## RaAu (space group Pm-3m, No. 221)
r²SCAN, for the best-conducting or the mean polarisation results
lowest plasmon excitation energy (polarization-averaged or polarized along the best-conducting direction): 2.57 eV